Computed values

According to PBEsol, a (001) slab of YAgS2 (about 12 Å thick (on the ordered crystal's own axes), with Te for the outermost S) has a mean NN distance of 2.644 Å, a vertical distance between the top and bottom atoms of 11.49 Å and a first-neighbor distance from a substitutional site to the film's host atoms of 2.783 Å.
At the PBEsol level, a Cu-for-Ni substitution in La2NiPtO6 in C2/m (1 in 4) (remark: not the ground state) shows a total spin moment per cell of 7 μB and a largest atomic spin magnetic moment of 1.451 μB.
At the GAM level, a (001) slab of WPt12 in Im-3 (7.4 Å film) (remark: doubtful: it includes the strain energy of another functional's geometry) shows a surface energy σ of 1.60 J m⁻².
According to HISS, a (11-20) slab of Sc4Ag2ZnGa in R-3m (11.8 Å film) (remark: doubtful: it includes the strain energy of another functional's geometry) has a surface energy σ of 1.37 J m⁻².